| crystal | symmetry | system | functional | remark | result | experiment |
|---|---|---|---|---|---|---|
| corundum (aluminum oxide) | - | Ge atom occupying an Al lattice site adjacent to a Ga atom occupying an Al lattice site, charge 0, spin 1/2, about C3 symmetry, nucleus: Al with 6 O at 1.84 to 1.98 Å, 2.85 Å from the atom with the most spin, mean of 3 alike | PBEsol on HSE06 geometries | this charge is never the stable one; the isotropic part lacks core polarization | isotropic component of the aluminum-27 hyperfine interaction -3.68 MHz; axial part b of the aluminum-27 hyperfine interaction (A∥ = A_iso + 2b) 0.43 MHz | - |
| trigonal silicon nitride (Si3N4) | P31c, #159 | α-Si3N4-type structure | PBEsol | - | unit-cell parameter a 7.775 Å; cell length c 5.636 Å | a = 7.752 Å (α, X-ray diffraction) |
| an O vacancy with added N near the interface of amorphous HfO2 on amorphous InGa3Zn2O8 | - | 0.7 Å into the amorphous InGa3Zn2O8 from interface 1 | r2SCAN | one site in one model; a metastable level in HSE06; the glass itself may hold the carrier; includes a wider rearrangement of the stack; the same calculation in HSE06 missed its lab check | (+4/+3) charge transition level above the VBM of amorphous InGa3Zn2O8 1.14 eV | - |
| reaction of ZrCl4 with PH3 to form Zr(PH2)Cl3 and HCl in the gas phase | - | - | PW6B95-D3(BJ)//ωB97X-D3(BJ) | the same calculation in ωB97M-V missed its lab check on activation energies | H(TS) − H(separated reactants) at 298 K on the singlet (S = 0) surface 141.7 kJ/mol | - |
| InGaZnO4 | P2/m | Sn on Ga's site next to a vacancy of Ga, with its cations ordered, net spin 2 μB at charge 0 and 1 μB at charge -1 | HISS + one-dimensional multiphonon theory with HSE06 coupling | one charge is never the lowest (negative U); the spin is unsure; from an extrapolated curve; other routes probably dominate; such values missed their lab check badly, and real capture can be far faster | direct NMP hole capture cross section, 300 K, charge state -1 3.3e-15 cm² | - |
| monoclinic hafnia | P2_1/c, #14 | Sr atom occupying a Hf lattice site adjacent to a S atom occupying an O lattice site, charge +1, spin 1/2, on the O site with 3 Hf at a mean 2.08 Å, about C1 symmetry, nucleus: O with 3 Hf at 2.04 to 2.13 Å, 2.55 Å from the atom with the most spin | r2SCAN on HSE06 geometries | this charge is never the stable one; in a test radical the isotropic part was over 25% off the all-electron value | isotropic hyperfine parameter a for ¹⁷O -20.8 MHz; ¹⁷O dipolar hyperfine coupling T (A∥ = a_iso + 2T) -9.72 MHz | - |
| amorphous In-Ga-Zn-O (In:Ga:Zn = 1:1:4) | - | O atom (bonded to 1 In and 2 Zn; 2.72 Å from the defect) at interstitial H (charge +1; as a hydroxyl; nearest metals Zn at 2.4 Å, Ga at 2.4 Å, Zn at 2.6 Å, In at 2.7 Å and Ga at 3.3 Å) | r2SCAN | not checked against measurements; a learned potential made the glass; includes a lasting rearrangement of the glass; without the cell's charged background, about 0.2 eV higher per unit of positive charge; with the core hole its sign may differ | ΔE_B(O 1s, initial state) with respect to the pristine-film O average -0.48 eV; initial-state oxygen 1s core-electron binding energy minus that of the same atom without the defect -0.43 eV | - |
| second intermediate in the aqueous cleavage of the Si-O bond of Si(NH2)(OH)2-OSiH3 (a cluster model of silicon oxynitride) by two HF | - | 3 further explicit waters, etchant at 1 mol/L, its parts already together, associative path; at this point: adduct | ωB97M-V/SMD//B3LYP-D4 | - | Si-O WBO (bond to leaving group) 0.56; IAO charge on the central Si atom 1.90 e; IAO partial charge of the leaving oxygen atom -1.02 e | - |